DFT results

formula; case; method; remark; Fermi-level-independent charge state in the band gap of amorphous InGaZn4O7 [e]
interstitial H near the interface of amorphous HfO2 on amorphous InGaZn4O7; 3.4 Å into the amorphous InGaZn4O7 from interface 1, bonded to 1 O at charge +1, bonded to 2 Zn at charge -1; r²SCAN; "one site in one model; shallow levels aren't counted"; 1
H interstitial near the amorphous Al2O3/amorphous InGaZn4O7 interface; 4.4 Å from interface 2 in a-InGaZn4O7, bonded to 1 O for q = +1 and to 1 In + 1 Zn for q = -1; HSE06; "one site in one model; shallow levels aren't counted"; 1